DFT results

[rev-vdW-DF2] gaseous ZnC12H28O4P2Se4, the monomer of Zn2(C6H14O2PSe2)4 (C6H14O2PSe2 has SMILES CC(C)OP(=[Se])([Se-])OC(C)C), from the crystal with space group C2/c, 2 formula units per primitive cell: net dipole moment = 0.05 D
[ωB97X-D3(BJ)] gaseous MoH(EtCp)2(HCOO): permanent electric dipole moment (μ) = 3.77 D